DFT results

NaCuCoF5 (space group P-1); hybrid DFT (HSE06); computed Eg: 3.18 eV
ordered NbGa0.5Al0.5 (space group P21/m); DFT (r2SCAN); unscreened intraband plasma energy: 3.22 eV; minimum unscreened plasma energy over polarizations: 2.97 eV; lowest plasmon energy: 18.24 eV; solar-weighted absorptance of an optically thick sample: 45 %; daylight transmittance of a 10 nm film: 24 %; width of the energy range where the principal components of Re ε differ in sign: 0.00 eV